When Sr2IrGe [Amm2] is calculated with MACE-MPA-0 (machine-learned potential), the G_Hill is 16.69 GPa, the Young's modulus (Voigt–Reuss–Hill average) is 43.95 GPa, the Poisson's ratio νH in the Hill approximation is 0.316, the polycrystalline longitudinal sound velocity is 3.118 km/s, the speed of sound (shear waves, polycrystal) is 1.616 km/s and the θD from elastic constants is 176.1 K.
We ran hybrid DFT (HSE06) on ZnTeO₃ [No. 62] and found that its G_Hill is 43.09 GPa, its Young's modulus (Voigt–Reuss–Hill average) is 106.8 GPa, its Poisson's ratio νH in the Hill approximation is 0.239, its polycrystalline longitudinal sound velocity is 4.400 km/s, its speed of sound (shear waves, polycrystal) is 2.576 km/s and its θD from elastic constants is 368.2 K.
When CaNbO3 [R3c] is calculated with MACE-MPA-0 (machine-learned potential), the G_Hill is 65.85 GPa, the Young's modulus (Voigt–Reuss–Hill average) is 175.5 GPa, the elastic stiffness c11 is 281.9 GPa, the elastic stiffness c12 is 146.6 GPa, the elastic stiffness c13 is 135.6 GPa and the elastic stiffness c33 is 200.7 GPa.
When Sc₅MnCu₄ [No. 123] is calculated with MACE-MPA-0 (machine-learned potential), the G_Hill is 39.51 GPa, the Young's modulus (Voigt–Reuss–Hill average) is 98.93 GPa, the elastic stiffness c11 is 114.5 GPa, the elastic stiffness c12 is 43.95 GPa, the elastic stiffness c13 is 42.88 GPa and the elastic stiffness c33 is 110.4 GPa.
We ran PET-OMAD-S (machine-learned potential) on LaCu₂GaGe [No. 129] and found that its G_Hill is 39.04 GPa, its Young's modulus (Voigt–Reuss–Hill average) is 102.2 GPa, its elastic stiffness c11 is 140.9 GPa, its elastic stiffness c12 is 54.67 GPa, its elastic stiffness c13 is 72.20 GPa and its elastic stiffness c33 is 123.1 GPa.
We ran MACE-MPA-0 (machine-learned potential) on Cu₅NiSb₂ [No. 139] and found that its G_Hill is 27.99 GPa, its Young's modulus (Voigt–Reuss–Hill average) is 77.38 GPa, its highest Gamma-point phonon wavenumber of the calculated cell is 178.7 1/cm, its ΔE_mix vs. Pm3̄m Ni₃Sb and Pm3̄m Cu₃Sb is 8.387 meV per atom, its Poisson's ratio νH in the Hill approximation is 0.382 and its polycrystalline longitudinal sound velocity is 4.065 km/s.
We ran PET-MAD-S 1.6 (machine-learned potential) on Pd₃Cd [No. 194] and found that its G_Hill is 39.89 GPa, its Young's modulus (Voigt–Reuss–Hill average) is 109.5 GPa, its elastic stiffness c11 is 190.4 GPa, its elastic stiffness c12 is 126.9 GPa, its elastic stiffness c13 is 104.1 GPa and its elastic stiffness c33 is 237.0 GPa.
We ran PET-OMAD-S (machine-learned potential) on Mg15Rh3CuHg2 [C2/m] and found that its G_Hill is 24.31 GPa, its Young's modulus (Voigt–Reuss–Hill average) is 63.59 GPa, its highest Gamma-point phonon wavenumber of the calculated cell is 321.5 1/cm, its ΔE_mix vs. P4/mmm Mg₅RhCu and P4/mmm Mg₅RhHg is 0.919 meV per atom, its Poisson's ratio νH in the Hill approximation is 0.308 and its polycrystalline longitudinal sound velocity is 4.356 km/s.
We ran MACE-MPA-0 (machine-learned potential) on Co₃Cu [No. 156] and found that its G_Hill is 79.59 GPa, its Young's modulus (Voigt–Reuss–Hill average) is 207.9 GPa, its elastic stiffness c11 is 300.4 GPa, its elastic stiffness c12 is 144.6 GPa, its elastic stiffness c13 is 94.50 GPa and its elastic stiffness c33 is 338.5 GPa.
When RbAgCdSe₂ [No. 119] is calculated with DFT (r2SCAN), the G_Hill is 11.87 GPa, the Young's modulus (Voigt–Reuss–Hill average) is 31.13 GPa, the Poisson's ratio νH in the Hill approximation is 0.312, the polycrystalline longitudinal sound velocity is 2.794 km/s, the speed of sound (shear waves, polycrystal) is 1.461 km/s and the θD from elastic constants is 160.8 K.
We ran DFT (r2SCAN) on CdHg₃Te₄ [No. 121] and found that its G_Hill is 13.66 GPa, its Young's modulus (Voigt–Reuss–Hill average) is 36.80 GPa, its elastic stiffness c11 is 50.57 GPa, its elastic stiffness c12 is 34.84 GPa, its elastic stiffness c13 is 34.90 GPa and its elastic stiffness c33 is 50.72 GPa.
We ran PET-OMat-S (machine-learned potential) on Mg₃RhPt₂In₃ [No. 189] and found that its G_Hill is 31.08 GPa, its Young's modulus (Voigt–Reuss–Hill average) is 83.32 GPa, its elastic stiffness c11 is 150.6 GPa, its elastic stiffness c12 is 90.10 GPa, its elastic stiffness c13 is 73.95 GPa and its elastic stiffness c33 is 79.36 GPa.
We ran PET-OMat-S (machine-learned potential) on Y₄Hf₂As₅P [No. 8] and found that its G_Hill is 56.92 GPa, its Young's modulus (Voigt–Reuss–Hill average) is 141.2 GPa, its highest Gamma-point phonon wavenumber of the calculated cell is 290.8 1/cm, its ΔE_mix vs. P3̄m1 Y₂HfP₃ and P3̄m1 Y₂HfAs₃ is -0.149 meV per atom, its Poisson's ratio νH in the Hill approximation is 0.240 and its polycrystalline longitudinal sound velocity is 4.919 km/s.
We ran DFT (PBEsol) on HfIrRhSn [I-4m2] and found that its G_Hill is 77.86 GPa, its Young's modulus (Voigt–Reuss–Hill average) is 208.2 GPa, its elastic stiffness c11 is 272.6 GPa, its elastic stiffness c12 is 177.1 GPa, its elastic stiffness c13 is 174.2 GPa and its elastic stiffness c33 is 331.2 GPa.
We ran PET-OMat-S (machine-learned potential) on Mg6TeSe5 [C2/m] and found that its G_Hill is 37.88 GPa, its Young's modulus (Voigt–Reuss–Hill average) is 92.53 GPa, its highest Gamma-point phonon wavenumber of the calculated cell is 313.2 1/cm, its ΔE_mix vs. Fm3̄m MgSe and Fm3̄m MgTe is 16.45 meV per atom, its Poisson's ratio νH in the Hill approximation is 0.221 and its polycrystalline longitudinal sound velocity is 5.004 km/s.
We ran GFN1-xTB (tight binding) on Al₅P₄Sb [No. 44] and found that its G_Hill is 34.14 GPa, its Young's modulus (Voigt–Reuss–Hill average) is 88.32 GPa, its highest Gamma-point phonon wavenumber of the calculated cell is 430.8 1/cm, its Poisson's ratio νH in the Hill approximation is 0.293, its hardness (Vickers, empirical estimate) is 5.156 GPa and its polycrystalline longitudinal sound velocity is 6.367 km/s.
When In2Ga4As3Sb3 [P31m] is calculated with PET-OMat-S+D3(BJ) (machine-learned potential), the G_Hill is 27.12 GPa, the Young's modulus (Voigt–Reuss–Hill average) is 69.33 GPa, the elastic stiffness c11 is 92.12 GPa, the elastic stiffness c12 is 37.68 GPa, the elastic stiffness c13 is 24.65 GPa and the elastic stiffness c33 is 111.1 GPa.
When Pd₂Ni₂SnGe [No. 2] is calculated with MACE-MPA-0 (machine-learned potential), the G_Hill is 23.74 GPa, the Young's modulus (Voigt–Reuss–Hill average) is 67.25 GPa, the highest Gamma-point phonon wavenumber of the calculated cell is 265.9 1/cm, the ΔE_mix vs. P21/m PdNiSn and P21/m PdNiGe is 35.47 meV per atom, the Poisson's ratio νH in the Hill approximation is 0.417 and the polycrystalline longitudinal sound velocity is 4.179 km/s.
We ran MACE-MPA-0 (machine-learned potential) on SrCa₃Zr₄N₈ [No. 12] and found that its G_Hill is 106.1 GPa, its Young's modulus (Voigt–Reuss–Hill average) is 259.0 GPa, its highest Gamma-point phonon wavenumber of the calculated cell is 609.2 1/cm, its Poisson's ratio νH in the Hill approximation is 0.221, its polycrystalline longitudinal sound velocity is 7.548 km/s and its speed of sound (shear waves, polycrystal) is 4.518 km/s.
We ran PET-OMat-S (machine-learned potential) on TiIr₂In [No. 139] and found that its G_Hill is 79.96 GPa, its Young's modulus (Voigt–Reuss–Hill average) is 212.4 GPa, its elastic stiffness c11 is 269.7 GPa, its elastic stiffness c12 is 163.8 GPa, its elastic stiffness c13 is 175.9 GPa and its elastic stiffness c33 is 284.5 GPa.
We ran PET-OMat-S (machine-learned potential) on Si₂CSn [No. 10] and found that its G_Hill is 42.04 GPa, its Young's modulus (Voigt–Reuss–Hill average) is 106.5 GPa, its highest Gamma-point phonon wavenumber of the calculated cell is 998.9 1/cm, its Poisson's ratio νH in the Hill approximation is 0.267, its polycrystalline longitudinal sound velocity is 5.658 km/s and its speed of sound (shear waves, polycrystal) is 3.192 km/s.
When Ta₂Nb₅N₇ [No. 187] is calculated with MACE-MPA-0 (machine-learned potential), the G_Hill is 174.2 GPa, the Young's modulus (Voigt–Reuss–Hill average) is 457.1 GPa, the elastic stiffness c11 is 661.0 GPa, the elastic stiffness c12 is 277.5 GPa, the elastic stiffness c13 is 244.5 GPa and the elastic stiffness c33 is 798.3 GPa.
We ran SevenNet-0 (machine-learned potential) on Co₅Al₃ [No. 65] and found that its G_Hill is 82.01 GPa, its Young's modulus (Voigt–Reuss–Hill average) is 212.1 GPa, its Poisson's ratio νH in the Hill approximation is 0.293, its polycrystalline longitudinal sound velocity is 6.439 km/s, its speed of sound (shear waves, polycrystal) is 3.482 km/s and its θD from elastic constants is 512.2 K.
We ran MACE-MPA-0 (machine-learned potential) on MgSc₂Mn [No. 123] and found that its G_Hill is 25.40 GPa, its Young's modulus (Voigt–Reuss–Hill average) is 62.21 GPa, its elastic stiffness c11 is 72.37 GPa, its elastic stiffness c12 is 10.16 GPa, its elastic stiffness c13 is 32.38 GPa and its elastic stiffness c33 is 44.91 GPa.